[PET-OMAD-S (machine-learned potential)] Ca4NiSe6 (space group R-3c, No. 167): Hill shear modulus = 18.79 GPa, VRH-averaged elastic modulus E = 48.44 GPa, stiffness matrix element C11 = 65.73 GPa, stiffness matrix element C12 = 32.42 GPa, stiffness matrix element C13 = 18.39 GPa, stiffness matrix element C33 = 74.36 GPa
[DFT (r2SCAN)] RbK3I4 (space group Cmmm, No. 65): average electron effective mass = 0.34 mₑ